Computed values

Mg2ZrO4 (space group Fd-3m), neutral O vacancy, 28-atom cell, from the pure elements | LDA (remark: doubtful: it includes the strain energy of another functional's geometry) | formation energy: 7.21 eV
AlGa₂AsSe₃(010) slab (space group Cm), slab thickness = 9.7 Å | r2SCAN+D3(BJ)-ATM (remark: doubtful: the cell's symmetry or starting geometry may have kept it from a lower structure) | electron affinity: 4.01 eV
Au₂CoFe₅N₂ (space group I4/mmm) | PBEsol+DMFT | largest lasting moment of a d shell in the paramagnet: 1.996 μB | largest instantaneous moment of a d shell: 2.465 μB | mass enhancement of the quasiparticles: 4.373
NiAs-type PdTe, Na_Pd center, substitution level 1/16 | HSE06 (remark: doubtful: it includes the strain energy of another functional's geometry) | substitution energy: 0.03 eV